Computed values

| Formula | Theory | Distance to the nearest Cu atom (at its lowest site) [Å] | Height above the clean surface's outermost atom (at its lowest site) [Å] | Bader charge (at its lowest site) [e] | Magnitude of its Hirshfeld spin moment (at its lowest site) [μB] | Energy in the hcp hollow less that in the fcc hollow [eV] |
|---|---|---|---|---|---|---|
| Sb adatom on Cu(111) | r2SCAN+rVV10 | 2.51 | 2.00 | 0.07 | 0.00 | 0.025 |